DFT results

EAM (force field) run on Ag3Au2 (R-3m) finished: shear modulus (Hill average) = 33.08 GPa, Young's modulus (Hill average) = 91.03 GPa, elastic constant C11 = 187.1 GPa, elastic constant C12 = 106.0 GPa, elastic constant C13 = 84.94 GPa, elastic constant C33 = 177.2 GPa
r²SCAN run on SnFeRuZr (F-43m), in the unit cell of ZrRuFeGe finished: shear modulus (Hill average) = 146.8 GPa, Young's modulus (Hill average) = 378.6 GPa, elastic constant C11 = 485.3 GPa, elastic constant C12 = 207.6 GPa, elastic constant C44 = 152.3 GPa
MACE-MPA-0 (machine-learned potential) run on Cu3V (P63/mmc), in the unit cell of VPd3 finished: shear modulus (Hill average) = 31.74 GPa, Young's modulus (Hill average) = 78.99 GPa, elastic constant C11 = 95.89 GPa, elastic constant C12 = 40.86 GPa, elastic constant C13 = 17.63 GPa, elastic constant C33 = 119.0 GPa
MACE-MPA-0 (machine-learned potential) run on Fe6BGe2 (P-62m) finished: shear modulus (Hill average) = 67.95 GPa, Young's modulus (Hill average) = 178.1 GPa, elastic constant C11 = 224.6 GPa, elastic constant C12 = 113.8 GPa, elastic constant C13 = 128.1 GPa, elastic constant C33 = 221.2 GPa
MACE-MPA-0 (machine-learned potential) run on CrV2B6 (P6/mmm) finished: shear modulus (Hill average) = 237.0 GPa, Young's modulus (Hill average) = 567.7 GPa, elastic constant C11 = 691.1 GPa, elastic constant C12 = 158.9 GPa, elastic constant C13 = 153.7 GPa, elastic constant C33 = 524.9 GPa
EAM (force field) run on WNi3 (Pm-3n) finished: shear modulus (Hill average) = 28.24 GPa, Young's modulus (Hill average) = 80.65 GPa, elastic constant C11 = 348.5 GPa, elastic constant C12 = 106.2 GPa, elastic constant C44 = 3.58 GPa, Poisson's ratio (Hill average) = 0.428
rigid-ion Morse (force field) run on ordered Ba0.8Ca0.2O (I4/m) finished: shear modulus (Hill average) = 32.76 GPa, Young's modulus (Hill average) = 83.74 GPa, elastic constant C11 = 131.7 GPa, elastic constant C12 = 38.31 GPa, elastic constant C13 = 20.70 GPa, elastic constant C33 = 143.7 GPa
SevenNet-l3i5 (machine-learned potential) run on FePtPd2 (P3m1) finished: shear modulus (Hill average) = 51.58 GPa, Young's modulus (Hill average) = 141.4 GPa, elastic constant C11 = 311.2 GPa, elastic constant C12 = 190.7 GPa, elastic constant C13 = 96.95 GPa, elastic constant C33 = 270.9 GPa
rigid-ion Morse (force field) run on ZnGeO3 (R32), on the lattice of NiGeO3 finished: shear modulus (Hill average) = 93.07 GPa, Young's modulus (Hill average) = 240.7 GPa, elastic constant C11 = 323.4 GPa, elastic constant C12 = 139.8 GPa, elastic constant C13 = 103.0 GPa, elastic constant C33 = 407.4 GPa
PET-OMat-S (machine-learned potential) run on AlGa6N2P5 (Cm) finished: shear modulus (Hill average) = 55.95 GPa, Young's modulus (Hill average) = 138.8 GPa, Poisson's ratio (Hill average) = 0.240, Vickers hardness (empirical estimate) = 8.449 GPa, longitudinal speed of sound in a polycrystal = 6.261 km/s, transverse speed of sound in a polycrystal = 3.659 km/s
r²SCAN run on CuRbF6 (R-3) finished: shear modulus (Hill average) = 7.15 GPa, Young's modulus (Hill average) = 19.11 GPa, elastic constant C11 = 34.94 GPa, elastic constant C12 = 13.53 GPa, elastic constant C13 = 8.03 GPa, elastic constant C33 = 46.43 GPa
r²SCAN run on CaSe2 (C2/c) finished: shear modulus (Hill average) = 21.25 GPa, Young's modulus (Hill average) = 54.81 GPa, Poisson's ratio (Hill average) = 0.290, longitudinal speed of sound in a polycrystal = 4.125 km/s, transverse speed of sound in a polycrystal = 2.244 km/s
EAM (force field) run on Ag2Ta5W (P-4m2) finished: shear modulus (Hill average) = 63.93 GPa, Young's modulus (Hill average) = 173.0 GPa, elastic constant C11 = 349.9 GPa, elastic constant C12 = 130.4 GPa, elastic constant C13 = 122.5 GPa, elastic constant C33 = 318.0 GPa
PBEsol run on ordered CaSe0.25Te0.75 (Cmmm) finished: shear modulus (Hill average) = 27.19 GPa, Young's modulus (Hill average) = 67.33 GPa, Poisson's ratio (Hill average) = 0.238, longitudinal speed of sound in a polycrystal = 4.269 km/s, transverse speed of sound in a polycrystal = 2.503 km/s
PET-OMat-S (machine-learned potential) run on Zr3Al4 (Immm) finished: shear modulus (Hill average) = 62.92 GPa, Young's modulus (Hill average) = 157.0 GPa, Poisson's ratio (Hill average) = 0.248, longitudinal speed of sound in a polycrystal = 6.294 km/s, transverse speed of sound in a polycrystal = 3.645 km/s, elastic Debye temperature = 450.4 K
MACE-MPA-0 (machine-learned potential) run on BeCdSi2As4 (I-4) finished: shear modulus (Hill average) = 30.17 GPa, Young's modulus (Hill average) = 79.20 GPa, elastic constant C11 = 102.0 GPa, elastic constant C12 = 56.35 GPa, elastic constant C13 = 55.75 GPa, elastic constant C33 = 95.11 GPa
MACE-MPA-0+D3(BJ) (machine-learned potential) run on AlGa3TeSeS2 (P1), P1 order with 50% unlike pairs finished: shear modulus (Hill average) = 17.94 GPa, Young's modulus (Hill average) = 44.92 GPa, highest zone-centre vibration of the computed cell = 366.1 cm⁻¹, energy relative to the Cm order = 18.15 meV/atom, Poisson's ratio (Hill average) = 0.252
PET-OMAD-S (machine-learned potential) run on K2AgRhCl6 (Fm-3m) finished: shear modulus (Hill average) = 11.64 GPa, Young's modulus (Hill average) = 31.73 GPa, elastic constant C11 = 64.70 GPa, elastic constant C12 = 25.86 GPa, elastic constant C44 = 8.15 GPa, Poisson's ratio (Hill average) = 0.364
PBEsol run on scheelite-type WBaO4, input structure in space group I41/a finished: shear modulus (Hill average) = 25.17 GPa, Young's modulus (Hill average) = 66.64 GPa, elastic constant C11 = 98.03 GPa, elastic constant C12 = 59.42 GPa, elastic constant C13 = 43.84 GPa
PET-OMat-S (machine-learned potential) run on Pt9FeW2 (P4/mmm) finished: shear modulus (Hill average) = 87.50 GPa, Young's modulus (Hill average) = 233.9 GPa, elastic constant C11 = 329.7 GPa, elastic constant C12 = 192.9 GPa, elastic constant C13 = 197.5 GPa, elastic constant C33 = 313.2 GPa
MACE-MPA-0 (machine-learned potential) run on K2LiCrH6 (P-3m1) finished: shear modulus (Hill average) = 8.28 GPa, Young's modulus (Hill average) = 21.08 GPa, elastic constant C11 = 37.82 GPa, elastic constant C12 = 13.08 GPa, elastic constant C13 = -7.50 GPa, elastic constant C33 = 67.51 GPa
SevenNet-0 (machine-learned potential) run on Cu4EuP3 (P4/mmm) finished: shear modulus (Hill average) = 29.35 GPa, Young's modulus (Hill average) = 78.86 GPa, elastic constant C11 = 140.3 GPa, elastic constant C12 = 49.65 GPa, elastic constant C13 = 69.26 GPa, elastic constant C33 = 100.8 GPa
MACE-MPA-0 (machine-learned potential) run on Rh2GeAs (Pmc21) finished: shear modulus (Hill average) = 65.78 GPa, Young's modulus (Hill average) = 172.8 GPa, Poisson's ratio (Hill average) = 0.314, longitudinal speed of sound in a polycrystal = 5.104 km/s, transverse speed of sound in a polycrystal = 2.659 km/s, elastic Debye temperature = 353.2 K
PET-OMAD-S (machine-learned potential) run on HfHgS2 (R-3m) finished: shear modulus (Hill average) = 15.79 GPa, Young's modulus (Hill average) = 39.05 GPa, elastic constant C11 = 92.98 GPa, elastic constant C12 = 16.86 GPa, elastic constant C13 = 2.57 GPa, elastic constant C33 = 29.93 GPa
r²SCAN run on Sb2S3 (P21/m) finished: shear modulus (Hill average) = 12.81 GPa, Young's modulus (Hill average) = 31.43 GPa, Poisson's ratio (Hill average) = 0.227, longitudinal speed of sound in a polycrystal = 3.026 km/s, transverse speed of sound in a polycrystal = 1.798 km/s
PET-OMAD-S (machine-learned potential) run on Bi10NbZrLa6 (P-31m) finished: shear modulus (Hill average) = 23.02 GPa, Young's modulus (Hill average) = 60.53 GPa, elastic constant C11 = 83.20 GPa, elastic constant C12 = 44.23 GPa, elastic constant C13 = 33.03 GPa, elastic constant C33 = 103.0 GPa
MACE-MPA-0 (machine-learned potential) run on Nb2PbO6 (C2/c) finished: shear modulus (Hill average) = 41.49 GPa, Young's modulus (Hill average) = 106.6 GPa, Poisson's ratio (Hill average) = 0.284, longitudinal speed of sound in a polycrystal = 4.595 km/s, transverse speed of sound in a polycrystal = 2.522 km/s, elastic Debye temperature = 348.7 K; vs experimental value: Nb2PbO6 (Amm2): Young's modulus 62 GPa (298 K, poled ceramic), longitudinal speed of sound 3300 m/s (poled piezoelectric ceramic)
MACE-MPA-0 (machine-learned potential) run on Al4Ir5Mn (P4/mmm) finished: shear modulus (Hill average) = 110.2 GPa, Young's modulus (Hill average) = 289.5 GPa, elastic constant C11 = 376.1 GPa, elastic constant C12 = 188.4 GPa, elastic constant C13 = 211.8 GPa, elastic constant C33 = 345.4 GPa
MACE-MPA-0 (machine-learned potential) run on V3ZrN4 (Cmmm) finished: shear modulus (Hill average) = 90.47 GPa, Young's modulus (Hill average) = 241.2 GPa, Poisson's ratio (Hill average) = 0.333, longitudinal speed of sound in a polycrystal = 7.434 km/s, transverse speed of sound in a polycrystal = 3.717 km/s, elastic Debye temperature = 585.9 K
PBEsol run on ordered TiFeRhGa0.5Al0.5 (P-4m2) finished: shear modulus (Hill average) = 116.8 GPa, Young's modulus (Hill average) = 297.0 GPa, elastic constant C11 = 373.5 GPa, elastic constant C12 = 134.4 GPa, elastic constant C13 = 141.5 GPa, elastic constant C33 = 366.9 GPa
PET-OMat-S (machine-learned potential) run on Al5CoTaTi3 (P4mm) finished: shear modulus (Hill average) = 74.71 GPa, Young's modulus (Hill average) = 186.8 GPa, elastic constant C11 = 229.1 GPa, elastic constant C12 = 53.98 GPa, elastic constant C13 = 97.24 GPa, elastic constant C33 = 168.7 GPa
r²SCAN run on ordered Hg0.75Mg0.25Te (R3m) finished: shear modulus (Hill average) = 13.58 GPa, Young's modulus (Hill average) = 36.54 GPa, elastic constant C11 = 62.35 GPa, elastic constant C12 = 30.97 GPa, elastic constant C13 = 25.75 GPa, elastic constant C33 = 64.04 GPa